Crystal & Symmetry & Method & Remark & Result \\
\hline
tetragonal ScTaO$_4$ & P$\bar{4}$m2, tetragonal & GGA-PBE & doubtful & mean electron mass 0.69 electron masses \\
Sn4SeS3 & Pm & r²SCAN & doubtful: it includes the strain energy of another functional's geometry & energy of formation -0.48 eV per atom \\